Computed values

Formula, Symmetry, experiment, Functional, Formation energy [eV per atom]
SnGe2STe2, P3m1, -, DFT-PBEsol, -0.21
Ga3AlP2As2, Fmm2, -, DFT (LDA), -0.42
Zn4SnSe5, I4/mmm, -, r2SCAN+SOC, -0.46
SnO, Pca21, SnO (P4/nmm): formation enthalpy = -285.8 kJ/mol (298 K), BEEF-vdW, -1.36